Simulation summary

* WVS3Se [P3m1], Sb_V defect, 1 in every 4 substituted: SevenNet-0 (machine-learned potential) (remark: doubtful: it includes the strain energy of another functional's geometry) energy of substitution 2.8 eV
* D0c Pt3Al, Sn_Al defect, 1 in every 8 substituted: GGA-PBEsol (remark: doubtful: it includes the strain energy of another functional's geometry) energy of substitution 1.5 eV
* SnMoS4 [Pmmn], Br_S defect (next to 2 Mo and 1 Sn), 1 in every 16 substituted: optB88-vdW (remark: doubtful: it includes the strain energy of another functional's geometry) energy of substitution -0.4 eV
* Cd2HgS2Se [P3m1], Al substituting for Hg, 1 in 4: RPBE (remark: doubtful) energy of substitution -0.8 eV
* Sn3Si5 [R3m], Sb_Si defect (site 4 of 5), doped at 1 in 20, biaxially strained by +1.6% in the (0001) plane: GGA-PBEsol (remark: doubtful: it includes the strain energy of another functional's geometry) energy of substitution 0.3 eV
* HfNI (hafnium nitride iodide), Te_I defect in a sheet, 1 in every 8 substituted: SevenNet-l3i5 (machine-learned potential) energy of substitution 1.1 eV
* CdZn3O4 [P3m1], Cu_Zn defect (site 2 of 3), 1 in every 12 substituted: GGA-PBE energy of substitution 2.5 eV
* Al6P2AsSb3 [Pmm2], Ru substituting for Al (site 5 of 6), 1 in 24: r²SCAN (remark: doubtful) energy of substitution 2.2 eV
* MnHg2S3 [I-4m2], Bi_Hg defect, 1 in every 8 substituted: SevenNet-0 (machine-learned potential) energy of substitution 0.1 eV
* TiNbCo4 [F-43m], Sc_Nb defect, 1 in every 4 substituted: GGA-PBEsol energy of substitution -0.4 eV
* AuCuSn2 [P3m1], Li_Cu defect (site 3 of 3), 1 in every 9 substituted: GGA-PBEsol energy of substitution -0.4 eV
* ZrTi4N5 [I4/m], vanadium substituting for Ti, 1 in every 16 substituted: PET-OMat-S (machine-learned potential) energy of substitution 1.5 eV
* ZrSiC2 [R3m], In substituting for Si, 1 in 7: r²SCAN energy of substitution 1.7 eV
* GaAlN2 [P3m1], Ge_N defect (site 6 of 6), 1 in every 24 substituted: PET-OMat-S (machine-learned potential) energy of substitution 6.2 eV
* La3CuGeSe7 [P63], As_Se defect (site 1 of 3), 1 in every 14 substituted: GGA-PBEsol energy of substitution 2.0 eV
* Si3C2Ge [Pmm2], In_Si defect (site 2 of 4), 1 in every 12 substituted: PET-OMAD-S (machine-learned potential) energy of substitution 0.5 eV